Calculated properties

We ran r2SCAN meta-GGA on tetragonal MnFe4N5 (space group I-4m2) and found that its shear modulus is 57 GPa and its E is 152 GPa.
We ran r2SCAN meta-GGA on tetragonal Zr2Nb3Sn3 (space group I4/m) and found that its shear modulus is 61 GPa and its E is 160 GPa.
When trigonal Be4Al4C5 (space group P-3m1) is calculated with r2SCAN meta-GGA, the shear modulus is 143 GPa and the E is 340 GPa.
When TiV2O6 (space group P42/m) is calculated with r2SCAN+U, the shear modulus is 104 GPa and the E is 268 GPa.
When orthorhombic TaCuSi (space group Pnma) is calculated with r2SCAN meta-GGA, the shear modulus is 108 GPa and the E is 276 GPa.
We ran r2SCAN meta-GGA on tetragonal Zr2Ir3Pt3 (space group P4mm) and found that its shear modulus is 142 GPa and its E is 361 GPa.
We ran DFT-LDA on tetragonal Co3Ni4Pt (space group P4/mmm) and found that its shear modulus is 117 GPa and its E is 306 GPa.
When orthorhombic PbHg2F6 (space group Immm) is calculated with r2SCAN meta-GGA, the shear modulus is 18 GPa and the E is 50 GPa.
We ran r2SCAN meta-GGA on tetragonal LaTh4N5 (space group I4/m) and found that its shear modulus is 86 GPa and its E is 222 GPa.
We ran r2SCAN+U on perovskite CaFeO3 (space group Pnma) and found that its shear modulus is 88 GPa and its E is 226 GPa.
We ran r2SCAN meta-GGA on tetragonal LiScMg2Cr4Si4 (space group P4/nmm) and found that its shear modulus is 39 GPa and its E is 99 GPa.
We ran r2SCAN meta-GGA on hexagonal CaIn2 (space group P6_3/mmc) and found that its shear modulus is 34 GPa and its E is 82 GPa.